DFT results

- ordered Li$_{2}$MgSi$_{0.5}$Ge$_{0.5}$O$_{4}$ (#6): PBEsol length of lattice vector a 4.942 Å, length of lattice vector b 6.239 Å, lattice parameter c 5.433 Å, calculated density 3.024 g/cc, mean nearest-neighbour distance 1.797 Å, β (conventional cell) 90.08 degrees